Q: What does r2SCAN meta-GGA give for the (0001) surface of NaV3N4 in P-3m1?
A: The surface energy is 1.2 J m⁻².